Simulation summary

1. RuIr₂NiAl₄(110) slab (P4mm, no. 99), 4.2 Å thin film: r2SCAN meta-GGA electron work function 4.9 eV
2. RbK₃Na₂As₂ (P3m1, no. 156), V_{Na}× (site 1 of 2), 32-atom simulation cell: HSE06 hybrid DFT calculated largest eigenvalue gap in the neighborhood of the Fermi level 0.303 eV, calculated occupied-unoccupied gap 0.000 eV, total spin magnetic moment of the cell 1 Bohr magnetons, highest spin magnetic moment among all atomic sites 0.150 Bohr magnetons
3. Ni4Cu4Zn (I4/mmm), (001) surface, 3.6 Å film: HSE06 hybrid DFT (remark: doubtful) electron work function 4.8 eV
4. In₄Al₃P₆As (R3m, no. 160), P_{In}× (site 2 of 4), 42-atom cell, μ_i = μ_i(pure element): MACE-MPA-0+D3(BJ) (machine-learned potential) E_form 1.5 eV